Calculated properties

crystal & system & functional & remark & result \\
\hline
OH-terminated α-cristobalite SiO$_{2}$(101) with 4.9 single Si-OH groups per nm² & band of the Si-O stretch of OH bonded to Si (one mode per cell) at the reacting site after the step Hf-O-H* + Ti(OMe)4 → Hf-O-Ti(OMe)3* + MeOH (earlier: HfCl4 binds at O-H and loses Cl as HCl, then H2O replaces the grafted group's Cl with OH, releasing HCl (three times)), 1.6 nm² supercell & r²SCAN+rVV10 & such values missed their lab check in r2SCAN+rVV10; the product may have lower forms & harmonic frequency 951 cm⁻¹; ω$_{harm}$ (D in place of H) 955 cm⁻¹ \\
hydroxylated monoclinic HfO2(001), with 7.6 bridging OH per nm², then modified (added HCl: 5.7 per nm²) & recoil ejection of Cl from the surface, kick along the outward normal to the Cl atom, which has no covalent bonds to the surface and is outermost, 1.06 nm² cell at 0 K & RPBE on r²SCAN geometries & not checked against measurements; it's an ion on the surface but leaves neutral, so this includes moving an electron & ΔE for removal of neutral Cl to infinity (all atoms frozen) 5.10 eV \\